First-principles data

Formula & Space group & System & Theory & Remark & Result \\
\hline
gaseous TaF3(OH) & - & name: trifluoro(hydroxo)tantalum & ωB97M-V//ωB97X-D3(BJ) & not checked against measurements & vertical IP 8.50 eV; adiabatic ionization potential 7.00 eV; vertical electron affinity 0.78 eV; adiabatic EA 1.56 eV; anion VDE 2.25 eV \\
CH$_2$CHCHC adsorbed on CsCl-type RuSi(110) with Ru/Si termination & - & - & RPBE//rev-vdW-DF2 & the same calculation in rev-vdW-DF2 missed its lab check & ΔE$_{form}$ (ref. CH$_4$(g) and H$_2$(g)) 5.89 eV \\
monoclinic HfO2 & P21/c & interstitial Co, charge +3, spin 1, about Ci symmetry, nucleus: Co with 4 O at 1.82 to 1.84 Å and 2 Hf at 2.59 Å, part of the defect and with the most spin & PBEsol on HSE06 geometries & not checked against measurements; another electronic state than HSE06's & ⁵⁹Co nuclear quadrupole coupling constant -107 MHz \\
Co segregant at the Ti-terminated Rh(111)/TiN(111) coincidence interface & - & most stable site, one solute atom per 1.00 nm², matched at 16:13 surface cells, rotated by 13.9°, TiN strained by -0.4% and -0.4% & r2SCAN meta-GGA & an idealized interface, with no sites tried inside the TiN & closest Co-Rh separation at the solute atom 2.61 Å; Bader partial charge of the Co impurity atom 0.47 e; m$_{Hirshfeld}$ of the Co solute 2.13 μB; volume of the Voronoi polyhedron around the Co solute 13.4 Å^3 \\
reaction Mo(N(CH3)2)3(NH3)* → Mo(N(CH3)2)2(NH3)* + N(CH3)2* on Mo/N-terminated β-Mo2N(001) & - & - & harmonic transition-state theory on r2SCAN+rVV10//rev-vdW-DF2 & the same calculation in rev-vdW-DF2 missed its lab check on barriers & log10 of the forward rate coefficient in s⁻¹ at 200 °C 11.7; log10 of the forward rate coefficient in s⁻¹ at 300 °C 11.9; log10 of the forward rate coefficient in s⁻¹ at 400 °C 12.0; log10 of the reverse rate constant in s⁻¹ at 300 °C, per site at unit coverages 3.4 \\
In-Ga-O in the amorphous phase (In:Ga at. ratio 3:1) & - & In atom (bonded to 5 O; 3.69 Å from the defect) at an O vacancy (charge 0; the missing O was bonded to 3 In; nearest metals In at 1.7 Å, In at 2.0 Å, In at 2.1 Å, In at 3.7 Å and In at 3.7 Å) & r2SCAN meta-GGA & such values missed their lab check, which had only other elements; a learned potential made the glass; the structure isn't a minimum in HSE06; it may ionize in a larger cell & nuclear quadrupole interaction constant C_Q(¹¹⁵In) -257 MHz; quadrupolar asymmetry 0.13 \\
the gas-phase dissociative electron attachment e⁻ + GeMe3(NMe2) → GeMe3⁻ + NMe2 & - & - & r2SCAN-D4//ωB97X-D3(BJ) & not checked against measurements & 0 K thermochemical threshold energy 1.81 eV \\
Pt(111) with a terrace O coverage of 8.4 nm⁻² & - & etch step *PtO + *O → PtO2(g) (the Pt is an adatom, and takes O from the terrace), 1.07 nm² cell & r2SCAN+rVV10 & - & zero-point correction to the reaction energy to the separated products -0.04 eV \\